Simulation summary

The band of the bend of SiH bonded to three Si (8 modes per cell) at the reacting site after the step Si-H* + Hf(NEtMe)4 → Si-Hf(NEtMe)3* + HNEtMe on (111) face of silicon with one hydrogen atom chemisorbed on each outermost atom (1.2 nm² supercell) was studied in rev-vdW-DF2 (remark: not checked against measurements; the product may have lower forms), where its absolute IR intensity A per cell (E-field perpendicular to the surface) equals 0.1 km/mol. The band of the symmetric Mo-Cl stretch of Cl bonded to Mo (one mode per cell) at the reacting site before the step N-MoCl4* + NH3 → N-MoCl3(NH2)* + HCl (earlier: MoCl5 binds at N-H and loses Cl as HCl; one surface proton had also moved) on NH$_2$/NH-terminated β-Si$_3$N$_4$(0001) (6.0 NH$_2$ nm⁻², 6.0 NH nm⁻²) (1.5 nm² supercell) was studied in r2SCAN+rVV10 (remark: not checked against measurements; less sure, as it couples to atoms that were held), where its absolute IR intensity A per cell (E-field perpendicular to the surface) equals 11 km/mol. Within rev-vdW-DF2, the band of the C-C stretch of CH bonded to two C and Ru (mixed with the bend of CH bonded to two C and Ru; the higher in wavenumber of 2 such; one mode per cell) at the reacting site after the step O-H* + Ru(EtCp)(dmpd) → O-Ru(EtCp)* + Hdmpd (dmpd = 2,4-dimethylpentadienyl) on α-cristobalite SiO$_2$(101) with a single-silanol density of 4.9 nm⁻² (1.6 nm² supercell) (remark: not checked against measurements; the product may have lower forms) is found to have an absolute IR intensity A per cell (E-field perpendicular to the surface) of 1.1 km/mol. The band of the scissor of SiH2 bonded to Ge and Si (one mode per cell) at the reacting site after the step Si2H6(g) → Si2H5* + H* (at two bonded surface atoms (bare Ge and bare Ge)) on otherwise H-passivated (110) surface of Ge (1.4 nm² supercell) was studied in DFT (PBEsol) (remark: not checked against measurements; the product may have lower forms), where its absolute IR intensity A per cell (E-field perpendicular to the surface) equals 6.3 km/mol. The band of the torsion of OH bonded to Hf (the lower in wavenumber of 2 such; one mode per cell) at the reacting site after the step O-H* + HfI4 → O-HfI3* + HI on OH-covered monoclinic HfO$_2$($\bar{1}$11) (2.3 terminal OH nm⁻², 2.3 bridging OH nm⁻²) (1.3 nm² supercell) was studied in DFT (PBEsol) (remark: not checked against measurements; the product may have lower forms; less sure, as it couples to atoms that were held), where its absolute IR intensity A per cell (E-field perpendicular to the surface) equals 3.7 km/mol. The band of the rock of CH3 bonded to Si (mixed with the bend of OH bonded to two Al; the higher in wavenumber of 2 such; 4 modes per cell) at the reacting site after the step O-H* + SiMe2(NMe2)2 → O-SiMe2(NMe2)* + HNMe2 on hydroxylated α-Al$_2$O$_3$(0001) (15.3 bridging OH/nm²) (1.4 nm² supercell) was studied in DFT (PBEsol) (remark: not checked against measurements; the product may have lower forms), where its absolute IR intensity A per cell (E-field perpendicular to the surface) equals 17 km/mol.